Calculated properties

[DFT-PBEsol] Rb5RaK4Cu2Sb4 in Cm, far pair: d_min(Ra–Ra) = 6.489 Å